Calculated properties

When the (110) face of Ca₄Mg (I4/m) (13.6 Å slab) is calculated with rev-vdW-DF2 (remark: doubtful: it includes the strain energy of another functional's geometry), the surface energy σ is 0.57 J/m^2.

We ran HISS on the (112̄0) face of Sc₃HfSn₂C₂ (P3m1) (5.0 Å slab) and found that its calculated energy gap is 0.00 eV.

We ran r2SCAN on Zr incorporated on the Ta sublattice (Zr_Ta) (site 1 of 2) in Ta₃V₂CN₄ (P6̄m2) (1/12 substitution) and found that its substitutional energy is 0.35 eV.

We ran optB88-vdW on Sc substituting for Hf (site 3 of 4) in Hf4SSe3Te4 (Pm) (1 in 8) (remark: doubtful: it includes the strain energy of another functional's geometry) and found that its substitutional energy is -0.45 eV.

We ran r2SCAN on a neutral Bi-on-Sc antisite (Bi_Sc) (site 3 of 3) in Sc₄BiSe₃ (Pmmm) (32-atom supercell) and found that its mean density of states in a window of roughly ±0.4 eV centred on E_F is 0.563 states/eV per atom.

We ran r2SCAN+D3(BJ) on a neutral In vacancy defect (Vac_In) (site 3 of 6) in a sheet of ordered In₀.₇₅Ga₀.₂₅Te₀.₁₂₅Se₀.₈₇₅ (32-atom cell, chemical potentials of the pure elements) and found that its formation enthalpy is 2.40 eV.

When the (100) face of LaPt₂Ge (Pnma) (3.8 Å slab) is calculated with r2SCAN, the surface energy σ is 1.16 J/m^2.

When ordered Ga₀.₂₅Al₀.₇₅As (P3m1) is calculated with r2SCAN, the lattice parameter along the a axis is 4.003 Å and the lattice constant c is 26.35 Å.

We ran r2SCAN on a neutral N vacancy defect (Vac_N) (next to 2 In, 2 Sc and 2 Y) in YSc₄In₃N₈ (C2/m) (32-atom supercell) and found that its calculated largest spacing between adjacent energy levels near the Fermi level is 0.211 eV and its calculated E_LUMO − E_HOMO is 0.000 eV.

We ran PBEsol on Y incorporated on the Ca sublattice (Y_Ca) in CaBi₂O₆ (P3̄1m) (1/6 substitution) and found that its calculated largest spacing between adjacent energy levels near the Fermi level is 1.035 eV and its calculated E_LUMO − E_HOMO is 0.000 eV.

We ran BEEF-vdW on Si incorporated on the Ga sublattice (Si_Ga) (next to 4 N) in Ga₂NP (R3m) (1/16 substitution) and found that its substitutional energy is -0.04 eV.

We ran r2SCAN on I substituting for Se (site 3 of 3) in La6GeSe5 (C2/m) (1 in 15) and found that its lattice parameter along the a axis is 7.540 Å, its cell length b is 13.09 Å, its lattice constant c is 7.568 Å, its average distance from the dopant site to its 6 nearest neighbors is 3.254 Å and its ΔV_atom/V_atom is 1.105 %.